r²SCAN+rVV10 run on MnP-type PdSi(111) covered by W(110) finished: metal–substrate distance = 1.97 Å
r²SCAN+rVV10 run on ZrO2(111) (baddeleyite type) covered by Ru(0001) finished: metal–substrate distance = 1.73 Å
r²SCAN+rVV10 run on ζ-Fe2N-type Mo2C(101) covered by Tl(0001) finished: metal–substrate distance = 2.13 Å
r²SCAN+rVV10 run on M′-fergusonite-type YTaO4(010) covered by Ga(010) finished: metal–substrate distance = 1.91 Å
r²SCAN+rVV10 run on GeO2(100) (rutile type) covered by Au(001) finished: metal–substrate distance = 2.40 Å
r²SCAN+rVV10 run on TiAl(101) on WO3(−101) (monoclinic tungsten trioxide structure) finished: metal–substrate distance = 1.18 Å
r²SCAN+rVV10 run on fluorite-type BaF2(110) covered by Nb(110) finished: metal–substrate distance = 2.22 Å
r²SCAN+rVV10 run on orthorhombic perovskite-type LaGaO3(100) covered by Tl(0001) finished: metal–substrate distance = 2.41 Å
r²SCAN+rVV10 run on scheelite-type PbWO4(101) covered by Co(0001) finished: metal–substrate distance = 2.13 Å
r²SCAN+rVV10 run on lithium niobate-type LiTaO3(10−10) covered by NiAl(110) finished: metal–substrate distance = 1.87 Å
r²SCAN+rVV10 run on orthorhombic perovskite-type LaScO3(100) covered by CuZn(110) finished: metal–substrate distance = 2.27 Å
r²SCAN+rVV10 run on Mo-terminated cubic perovskite-type SrMoO3(001) covered by RuAl(110) finished: metal–substrate distance = 2.15 Å
r²SCAN+rVV10 run on ZrO2(−111) (baddeleyite type) covered by Pt(001) finished: metal–substrate distance = 1.57 Å
r²SCAN+rVV10 run on bismite-type Bi2O3(010) covered by Pt(111) finished: metal–substrate distance = 2.16 Å
r²SCAN+rVV10 run on Pt(001) on SrHfO3(001) (orthorhombic perovskite structure) finished: metal–substrate distance = 1.95 Å
r²SCAN+rVV10 run on Ta-terminated TaN(10−11) (tungsten carbide type) covered by TiAl(101) finished: metal–substrate distance = 2.30 Å